Compound & Symmetry & Case & Theory & Remark & Result & experiment \\
\hline
Cs$_{2}$SBr$_{3}$I$_{3}$ & R3m & - & SevenNet-l3i5 (machine-learned potential) & - & elastic constant C44 2.74 GPa; Poisson's ratio (Hill average) 0.362; longitudinal speed of sound in a polycrystal 1.774 km/s; transverse speed of sound in a polycrystal 0.825 km/s; elastic Debye temperature 79.08 K & - \\
PbCaTe$_{2}$ & P4/mmm & - & PET-OMAD-S (machine-learned potential) & - & elastic constant C44 11.93 GPa; Poisson's ratio (Hill average) 0.274; longitudinal speed of sound in a polycrystal 3.299 km/s; transverse speed of sound in a polycrystal 1.841 km/s; elastic Debye temperature 191.2 K & - \\
CsCl-type RuHf & - & - & PBEsol & - & elastic constant C44 86.40 GPa; Poisson's ratio (Hill average) 0.290; longitudinal speed of sound in a polycrystal 5.025 km/s; transverse speed of sound in a polycrystal 2.732 km/s; elastic Debye temperature 356.1 K & - \\
Ba3SeTe2 & P-6m2 & on the lattice of Pb3SeTe2 & MACE-MPA-0 (machine-learned potential) & - & elastic constant C44 49.15 GPa & - \\
HfZrN2 & P-6m2 & - & PET-OMAD-S (machine-learned potential) & - & elastic constant C44 140.7 GPa; Poisson's ratio (Hill average) 0.237; longitudinal speed of sound in a polycrystal 6.380 km/s; transverse speed of sound in a polycrystal 3.746 km/s; elastic Debye temperature 547.2 K & - \\
Pb$_{3}$SSe$_{2}$ & P$\bar{3}$m1 & - & LDA & - & elastic constant C44 55.50 GPa; Poisson's ratio (Hill average) 0.257; longitudinal speed of sound in a polycrystal 3.561 km/s; transverse speed of sound in a polycrystal 2.036 km/s; elastic Debye temperature 227.0 K & - \\
trigonal tellurium & - & - & LDA & - & elastic constant C44 49.19 GPa; Poisson's ratio (Hill average) 0.239 & C44 31.2 GPa (trigonal, single crystal, constant electric field), Poisson's ratio 0.33 (hexagonal) \\
cadmium(II) sulfide (CdS) & P3$_{2}$21 & using the HgS cell parameters & PET-MAD-S 1.6+D3(BJ) (machine-learned potential) & - & elastic constant C44 23.08 GPa; Poisson's ratio (Hill average) 0.288 & unstrained CdS (hexagonal, P63mc): Poisson's ratio 0.38 (polycrystal, 293 K) \\
Na$_{2}$SbNO$_{6}$ & R32 & - & PET-OMat-S+D3(BJ) (machine-learned potential) & - & elastic constant C44 7.63 GPa & - \\
Ti$_{4}$HfN$_{5}$ & I4/m & - & PET-OMat-S (machine-learned potential) & - & elastic constant C44 127.7 GPa & - \\
LiNd2AgSb4 & P-4m2 & - & PET-OMat-S (machine-learned potential) & - & elastic constant C44 31.84 GPa & - \\
potassium iodide (KI) & Pm$\bar{3}$m & - & r2SCAN & - & elastic constant C44 3.87 GPa; Poisson's ratio (Hill average) 0.291 & KI (Fm-3m): Poisson's ratio 0.3 \\
Ni$_{2}$PI & P3m1 & - & MACE-MPA-0 (machine-learned potential) & doubtful: it relaxed to a cell whose proportions differ from the given one's by over 8% & elastic constant C44 4.14 GPa; Poisson's ratio (Hill average) 0.326; longitudinal speed of sound in a polycrystal 2.708 km/s; transverse speed of sound in a polycrystal 1.376 km/s; elastic Debye temperature 162.6 K & - \\
NbIr3 & Pm-3m & at 7.5 GPa & optB88-vdW & - & elastic constant C44 261.9 GPa; Poisson's ratio (Hill average) 0.246; longitudinal speed of sound in a polycrystal 5.826 km/s; transverse speed of sound in a polycrystal 3.381 km/s; elastic Debye temperature 454.7 K & - \\
Hf$_{3}$Sc$_{2}$C$_{4}$P & R3m & - & MACE-MPA-0 (machine-learned potential) & - & elastic constant C44 124.1 GPa & - \\
TiCa$_{3}$CP$_{2}$ & P$\bar{6}$m2 & - & SevenNet-l3i5 (machine-learned potential) & - & elastic constant C44 32.70 GPa; highest zone-centre vibration of the computed cell 453.6 cm⁻¹ & - \\
Ni2Ge3 & P-3m1 & - & PET-OMat-S (machine-learned potential) & - & elastic constant C44 17.00 GPa; Poisson's ratio (Hill average) 0.433; longitudinal speed of sound in a polycrystal 4.207 km/s; transverse speed of sound in a polycrystal 1.446 km/s; elastic Debye temperature 198.6 K & - \\
MoHfN$_{2}$ & P4/mmm & using the TiMoN$_{2}$ cell parameters & PET-OMAD-S (machine-learned potential) & - & elastic constant C44 92.30 GPa; Poisson's ratio (Hill average) 0.333; longitudinal speed of sound in a polycrystal 7.258 km/s; transverse speed of sound in a polycrystal 3.633 km/s; elastic Debye temperature 571.5 K & - \\
Na2Mn2AsBi & P4mm & - & MACE-MPA-0 (machine-learned potential) & - & elastic constant C44 15.16 GPa & - \\
AlMg$_{3}$ & Pm$\bar{3}$m & - & PBEsol & - & elastic constant C44 28.47 GPa; Poisson's ratio (Hill average) 0.271; longitudinal speed of sound in a polycrystal 6.307 km/s; transverse speed of sound in a polycrystal 3.535 km/s; elastic Debye temperature 426.9 K & - \\
NbW$_{3}$GeSi$_{7}$ & I4mm & - & PET-OMAD-S (machine-learned potential) & - & elastic constant C44 156.1 GPa & - \\
Rh5PtB6 & R32 & - & MACE-MPA-0 (machine-learned potential) & - & elastic constant C44 139.0 GPa; Poisson's ratio (Hill average) 0.348; longitudinal speed of sound in a polycrystal 6.304 km/s; transverse speed of sound in a polycrystal 3.044 km/s; elastic Debye temperature 468.0 K & - \\
L12 Pt$_{3}$Y & Pm$\bar{3}$m & - & vdW-DF-cx & - & elastic constant C44 107.5 GPa; Poisson's ratio (Hill average) 0.312; longitudinal speed of sound in a polycrystal 4.342 km/s; transverse speed of sound in a polycrystal 2.269 km/s; elastic Debye temperature 294.2 K & - \\
Cd$_{4}$HgS$_{3}$Se$_{2}$ & R3m & - & Stillinger-Weber (force field) & - & elastic constant C44 30.66 GPa; Poisson's ratio (Hill average) 0.258; longitudinal speed of sound in a polycrystal 4.221 km/s; transverse speed of sound in a polycrystal 2.412 km/s; elastic Debye temperature 269.3 K & - \\